DFT results

* Zn2SiO4 in R-3: r²SCAN, quasi-harmonic to first order mean linear thermal expansion coefficient at 300 K from r2SCAN 0.5 10⁻⁶/K, mean α_L (r²SCAN, 300–1000 K) 1.9 10⁻⁶/K, thermodynamic Gruneisen parameter γ_th at T = 300 K from the r2SCAN meta-GGA 0.09, α_V B_T (300 K, r²SCAN) 0.21 MPa/K [expt.: linear thermal expansion coefficient = 3.18 10⁻⁶/K (298 to 1273 K), Grüneisen parameter = 0.52 (willemite, high-temperature limit, thermal expansion)]
* WAlGe in #43: r2SCAN mean atomic volume 14.9 Å³/atom
* Li₄Pt in #87: r2SCAN resistivity ρ at 300 K 12.7 μΩ-cm
* BaGe₂As₂ in #105: r2SCAN K_0 49 GPa
* Mg₃In₂GaAs₃Se₃ in #25, donors: 5, acceptors: 5, bias: 0.3: HSE06 with spin-orbit coupling calculated difference between the lowest direct and fundamental band gaps (E_dir − E_g) 0.00 eV, m*_DOS,e (n side) 0.15 m0
* K₂BaBeI₆ in #36: HSE06 calculated smallest direct gap 4.64 eV, calculated fundamental gap including spin–orbit effects 4.49 eV
* SrMg3Zn2 in P6/mmm: phonons alone in r²SCAN, at 300 K electronic mean free path ℓ at T = 300 K from r²SCAN, with any spin–orbit coupling correction included 8.5 nm, r2SCAN electron-phonon resistivity at 300 K, SOC-corrected where applicable 19.69 μΩ-cm
* AlSbO₄ in #109: Boltzmann equation in r²SCAN proportion of κ_L due to wave-like phonon tunnelling at 300 K (Boltzmann equation, r2SCAN) 1.75 %, r2SCAN Boltzmann-transport lattice thermal conductivity anisotropy (highest/lowest direction) at 300 K 1.11, lowest principal lattice thermal conductivity at 300 K from the phonon Boltzmann equation with r2SCAN force constants 28.42 W/m-K, r2SCAN BTE mode-averaged phonon linewidth normalized by frequency at 300 K 0.74 %, directionally averaged lattice thermal conductivity κ_L at 300 K from the r2SCAN phonon BTE 29.50 W/m-K